{"compound": "RbKCl4", "space_group": "P-1", "method": "r²SCAN", "remark": "doubtful: it includes the strain energy of another functional's geometry", "KCl₂–RbCl₂ mixing energy (C2/m endmembers as reference) [meV per atom]": 5.104}